compound	space group	case	functional	ionization energy [eV]
CdHg2SSe2(1 0 0) slab	Cmc2_1	6.4-Å-thick slab	HISS	6.7
cesium rubidium bromide (CsRb4Br5)	I4/mmm	(1 1 0)-oriented surface, 13.9-Å-thick slab	optB88-vdW	5.9